CH3CH2OH(ads) → CH3CHOH(ads) + H(ads) on acetylacetonate-covered Ir(111) (3.1 ligands/nm²), 1.61 nm² cell, acac: acetylacetonate
functional: optB88-vdW//rev-vdW-DF2
remark: the same calculation in rev-vdW-DF2 missed its lab check on clean surfaces' barriers; the layer has a lower arrangement that the search missed; the search may have missed a lower arrangement of the layer; the clean surface's cell may differ in width
ΔE_TS relative to the clean surface (gas-phase reference for both): 0.60 eV

AlH3(N(CH3)3)* → AlH2(N(CH3)3)* + H* on Ru(0001) precovered with 11.8 F per nm², slab cell with a surface area of 1.02 nm²
functional: optB88-vdW//rev-vdW-DF2
remark: the same calculation in rev-vdW-DF2 missed its lab check on clean surfaces' barriers; the saddle has no imaginary mode on a rigid slab; the saddle is mainly another motion than the bond's breaking; the clean surface's value is doubtful
ΔE_TS relative to the clean surface (gas-phase reference for both): -0.35 eV

the reaction SiH3* → SiH2* + H* on Si-terminated IrSi(011) (axes b < a < c) precovered with 15.3 Si per nm², 1.57 nm² cell
functional: r2SCAN+rVV10//rev-vdW-DF2
remark: the same calculation in rev-vdW-DF2 missed its lab check on clean surfaces' barriers; the layer is metastable; the clean surface's value is doubtful
ΔE_TS relative to the clean surface (gas-phase reference for both): 1.01 eV

reaction MoCp2Cl2* → Mo(cyclo[CCHCHCHCH])CpCl2* + H* on Mo(110) precovered with 11.4 H per nm², slab cell with a surface area of 1.75 nm²
functional: optB88-vdW//rev-vdW-DF2
remark: the same calculation in rev-vdW-DF2 missed its lab check on clean surfaces' barriers; it binds differently on the clean surface
ΔE_TS relative to the clean surface (gas-phase reference for both): 1.03 eV

reaction Rh(CH2CHCHCH2)(Cp)* → Rh(CH2CHCCH2)(Cp)* + H* on Rh(211) precovered with 1.7 (Cp) per nm², slab cell with a surface area of 1.78 nm²
functional: r2SCAN+rVV10//rev-vdW-DF2
remark: the same calculation in rev-vdW-DF2 missed its lab check on clean surfaces' barriers; the layer rearranges into a higher form than its reference, and a lower one may exist; the search may have missed a lower arrangement of the layer; the slab's lower magnetic state isn't used; it binds differently on the clean surface
ΔE_TS relative to the clean surface (gas-phase reference for both): 0.66 eV

elementary reaction Al(CH3)3* → Al(CH3)2* + CH3* on the Al-terminated (001) surface of θ-phase CuAl2 with iodine preadsorbed at 6.8 atoms/nm², slab cell with a surface area of 1.46 nm²
functional: optB88-vdW//rev-vdW-DF2
remark: the same calculation in rev-vdW-DF2 missed its lab check on clean surfaces' barriers; the surface itself rearranges; the layer rearranges into a higher form than its reference, and a lower one may exist; only an estimate, as no saddle converged; it binds differently on the clean surface
ΔE_TS relative to the clean surface (gas-phase reference for both): 0.90 eV

surface step Mo(CO)6* → Mo(CO)5* + CO* on Si-terminated tetragonal MoSi2(112) with a preadsorbed N(CH3)2 coverage of 3.6 nm⁻², slab cell with a surface area of 1.65 nm²
functional: r2SCAN+rVV10//rev-vdW-DF2
remark: the same calculation in rev-vdW-DF2 missed its lab check on clean surfaces' barriers; it binds differently on the clean surface
ΔE_TS relative to the clean surface (gas-phase reference for both): 0.72 eV

the reaction Ni(dmap)2* → Ni(CH3N(CH3)CHCH(CH3)O)(dmap)* + H* on Ni/Si-terminated NiSi(111) precovered with 7.8 Ni per nm², 1.54 nm² cell, dmap: 1-dimethylamino-2-propoxide
functional: rev-vdW-DF2
remark: this method missed its lab check on clean surfaces' barriers; the clean surface was searched harder than the layer; it binds differently on the clean surface
ΔE_TS relative to the clean surface (gas-phase reference for both): 0.90 eV

Ta(CH3)3Cl2* → Ta(CH2)(CH3)2Cl2* + H* on I-precovered, Si-terminated TaSi2(10-12) (6.5 I/nm²), slab cell with a surface area of 1.53 nm²
functional: rev-vdW-DF2
remark: this method missed its lab check on clean surfaces' barriers; the surface itself rearranges; the layer rearranges into a higher form than its reference, and a lower one may exist; the search may have missed a lower arrangement of the layer; it binds differently on the clean surface
ΔE_TS relative to the clean surface (gas-phase reference for both): 2.53 eV

the reaction SiHCl3* → SiCl3* + H* on Si-terminated C54-TiSi2(111) precovered with 3.7 N(CH3)2 per nm², 1.36 nm² cell
functional: RPBE//rev-vdW-DF2
remark: the barrier may be too high, as the path starts above the reactants' lowest state; the layer rearranges into a higher form than its reference, and a lower one may exist; DFT didn't follow the whole path; the clean surface's value is doubtful
ΔE_TS relative to the clean surface (gas-phase reference for both): 1.71 eV